Computed values

When the reaction Mo(C6H6)2* → Mo(cyclo[CCHCHCHCHCH])(C6H6)* + H* on Mo(110) precovered with 11.4 O per nm² (1.75 nm² cell) is calculated with harmonic transition-state theory on r²SCAN+rVV10//rev-vdW-DF2 (remark: the same calculation in rev-vdW-DF2 missed its lab check on clean surfaces' barriers; includes a transfer of charge that depends on the cell, and is probably overstated; the layer has a lower arrangement that the search missed; the barrier may be too high, as the path starts above the reactants' lowest state; the layer rearranges into a higher form than its reference, and a lower one may exist), the log10(k$_f$/s⁻¹) at 200 °C is 1.3, the log10(k$_f$/s⁻¹) at 300 °C is 3.3 and the log10(k$_f$/s⁻¹) at 400 °C is 4.7.

When the loss of one F atom from adsorbed AlF$_3$ to the Ir(111) surface, leaving AlF$_2$* and F* is calculated with harmonic transition-state theory on r²SCAN+rVV10//rev-vdW-DF2 (remark: the same calculation in rev-vdW-DF2 missed its lab check on barriers), the log10(k$_f$/s⁻¹) at 200 °C is 0.8, the log10(k$_f$/s⁻¹) at 300 °C is 2.9, the log10(k$_f$/s⁻¹) at 400 °C is 4.4, the log10(k$_{rev}$/s⁻¹) at 300 °C, per site at unit coverages is 12.1 and the log₁₀ of the surface reaction probability per collision from the gas phase at 300 °C is -0.1.

When the reaction Ru(C2H5)Cp(CO)2* → Ru(C2H4)Cp(CO)2* + H* on Ru(0001) precovered with 3.1 C2H5 per nm² (1.59 nm² cell) is calculated with harmonic transition-state theory on rev-vdW-DF2 (remark: this method missed its lab check on clean surfaces' barriers; the barrier may be too high, as the path starts above the reactants' lowest state; may be too fast, as any rise to the separated fragments isn't counted), the log10(k$_f$/s⁻¹) at 200 °C is 2.6, the log10(k$_f$/s⁻¹) at 300 °C is 4.4, the log10(k$_f$/s⁻¹) at 400 °C is 5.7 and the log10 of the reactive sticking coefficient at 300 °C, neglecting site blocking by the layer is 0.0.

When CH$_2$NH(ads) → CH$_2$N(ads) + H(ads) on Si-terminated C54-phase TiSi$_2$(111) is calculated with harmonic transition-state theory on RPBE//rev-vdW-DF2, the log10(k$_f$/s⁻¹) at 200 °C is 1.1, the log10(k$_f$/s⁻¹) at 300 °C is 3.2, the log10(k$_f$/s⁻¹) at 400 °C is 4.7, the log10(k$_{rev}$/s⁻¹) at 300 °C, per site at unit coverages is 5.6 and the log₁₀ of the surface reaction probability per collision from the gas phase at 300 °C is -6.6.

When the splitting of surface-bound Mo(NH)F$_6$ into surface-bound Mo(NH)F$_5$ and one fluorine adatom on the (001) face of beta-Mo$_2$N terminated by molybdenum and nitrogen is calculated with harmonic transition-state theory on optB88-vdW//rev-vdW-DF2 (remark: the same calculation in rev-vdW-DF2 missed its lab check on barriers), the log10(k$_f$/s⁻¹) at 200 °C is 11.3, the log10(k$_f$/s⁻¹) at 300 °C is 11.6, the log10(k$_f$/s⁻¹) at 400 °C is 11.8 and the log10(k$_{rev}$/s⁻¹) at 300 °C, per site at unit coverages is -0.7.

When the reaction SiC* → C* + Si* on Al-terminated θ-CuAl2(001) is calculated with harmonic transition-state theory on optB88-vdW//rev-vdW-DF2 (remark: the same calculation in rev-vdW-DF2 missed its lab check on barriers; the saddle has no imaginary mode on a rigid slab), the log10(k$_f$/s⁻¹) at 200 °C is 6.5, the log10(k$_f$/s⁻¹) at 300 °C is 7.6, the log10(k$_f$/s⁻¹) at 400 °C is 8.3 and the log10(k$_{rev}$/s⁻¹) at 300 °C, per site at unit coverages is 4.7.

When Al(N(CH$_3$)$_2$)2Cl → Al(N(CH$_3$)$_2$)Cl + N(CH$_3$)$_2$ (all species adsorbed, RuAl(100), Al termination) is calculated with harmonic transition-state theory on rev-vdW-DF2 (remark: this method missed its lab check on barriers), the log10(k$_f$/s⁻¹) at 200 °C is 3.3, the log10(k$_f$/s⁻¹) at 300 °C is 5.1, the log10(k$_f$/s⁻¹) at 400 °C is 6.4, the log10(k$_{rev}$/s⁻¹) at 300 °C, per site at unit coverages is 11.3 and the log₁₀ of the surface reaction probability per collision from the gas phase at 300 °C is 0.0.

When the reaction Si3H8* + Cl* → SiH3SiH2SiH2* + HCl* on Mo/Si-terminated tetragonal MoSi2(110) is calculated with harmonic transition-state theory on r²SCAN+rVV10//rev-vdW-DF2 (remark: the same calculation in rev-vdW-DF2 missed its lab check on barriers; an adsorbate has partly split), the log10 of the site-normalized forward rate constant in s⁻¹ at unit coverages, 200 °C is 0.9, the log10 of the site-normalized forward rate constant in s⁻¹ at unit coverages, 300 °C is 3.0 and the log10 of the site-normalized forward rate constant in s⁻¹ at unit coverages, 400 °C is 4.5.

When the elementary step CH* -> C* + H* on the Rh(211) surface is calculated with harmonic transition-state theory on r²SCAN+rVV10//rev-vdW-DF2 (remark: the same calculation in rev-vdW-DF2 missed its lab check on barriers; the slab's lower magnetic state isn't used), the log10(k$_f$/s⁻¹) at 200 °C is 6.8, the log10(k$_f$/s⁻¹) at 300 °C is 7.9, the log10(k$_f$/s⁻¹) at 400 °C is 8.7 and the log10(k$_{rev}$/s⁻¹) at 300 °C, per site at unit coverages is 4.9.

We ran harmonic transition-state theory on r²SCAN+rVV10//rev-vdW-DF2 on the reaction CH2CH* → C2H2* + H* on Al/Ir-terminated IrAl(110) (remark: the same calculation in rev-vdW-DF2 missed its lab check on barriers) and found that its log10(k$_f$/s⁻¹) at 200 °C is 8.7, its log10(k$_f$/s⁻¹) at 300 °C is 9.5, its log10(k$_f$/s⁻¹) at 400 °C is 10.0 and its log10(k$_{rev}$/s⁻¹) at 300 °C, per site at unit coverages is 2.1.

When the reaction Sc(Cp)* + H* → Sc* + CpH* on Sc/Si-terminated ScSi(010) (axes c < a < b) is calculated with harmonic transition-state theory on rev-vdW-DF2 (remark: this method missed its lab check on barriers; the program warned about an electronic state; the saddle is only one stage's, and another may be higher; DFT didn't follow the whole path), the log10 of the site-normalized forward rate constant in s⁻¹ at unit coverages, 200 °C is -10.4, the log10 of the site-normalized forward rate constant in s⁻¹ at unit coverages, 300 °C is -6.4, the log10 of the site-normalized forward rate constant in s⁻¹ at unit coverages, 400 °C is -3.5 and the log10(k$_{rev}$/s⁻¹) at 300 °C, per site at unit coverages is 9.7.

When the reaction SiHI(a) → SiI(a) + H(a) on RhSi(011) in the MnP structure with Si termination (axes b < a < c) is calculated with harmonic transition-state theory on r²SCAN+rVV10//rev-vdW-DF2 (remark: the same calculation in rev-vdW-DF2 missed its lab check on barriers), the log10(k$_f$/s⁻¹) at 200 °C is 8.9, the log10(k$_f$/s⁻¹) at 300 °C is 9.5, the log10(k$_f$/s⁻¹) at 400 °C is 10.0 and the log10(k$_{rev}$/s⁻¹) at 300 °C, per site at unit coverages is 10.8.